DFT results

At the DFT-r2SCAN level, a N-Nb2O5(001) slab (terminated by 3 O over O, 3 O and 4 Nb) shows an energy of occupied surface states above the valence band maximum of 0.13 eV and a scalar surface stress ½ Tr f (positive if tensile) of 2.7 N/m.

According to DFT-HSE06, a MgHgSi2As4(001) slab (I-4) (terminated by a half layer of HgSi over 2 As, from the bulk band edges) has an electron affinity χ of 3.9 eV.

At the DFT-r2SCAN level, the (20-1) surface of Rb2PaF7 (C2/c) (ending in half a plane of F over half a plane of F and F) shows a surface energy of 0.2 J/m^2.

At the r2SCAN with HSE06 band edges level, a vacant O site in GaNbO4 (C2/m) (Wyckoff position 4i (0.14, 0, 0.02)) shows a luminescence band width at 300 K for capture of a hole by the defect with charge 0 of 0.75 eV.

According to DFT-r2SCAN, a Sr2Cu2ZnO2S2(103) slab (I4/mmm) (terminated by a half layer of ZnO over Sr) has a perpendicular relaxation of the outermost oxygen atoms away from the slab's central plane of 0.01 Å and a perpendicular relaxation of the outermost zinc atoms away from the slab's central plane of -0.15 Å.

According to PBE0, a substitutional Y impurity at the Hf site paired with H at an interstitial site in ferroelectric orthorhombic HfO2 has a pair binding energy (Y_{Hf}[0] + H_{i}[1+] -> (Y_{Hf}-H_{i})[1+], positive means attraction) of 0.13 eV, a pair binding energy (Y_{Hf}[1-] + H_{i}[1+] -> (Y_{Hf}-H_{i})[0], positive means attraction) of 0.27 eV and a pair binding energy (Y_{Hf}[1-] + H_{i}[1-] -> (Y_{Hf}-H_{i})[2-], positive means attraction) of 0.23 eV.

According to r2SCAN+rVV10 with HSE06 band edges, Te on Sb's site in InSbS3 (Pnma) has a luminescence band width at 300 K for capture of a hole by the defect with charge 0 of 0.47 eV.

At the r2SCAN+rVV10 level, a C7H3AgN2O6(011) slab (P21/c) (terminated by O (out of CO2) over O (out of C3O2), N, O, CH, H, CON, C, H, C3O (out of C3O2), CO (out of CO2) and CNH, from the bulk band edges) shows an electron affinity χ of 5.6 eV.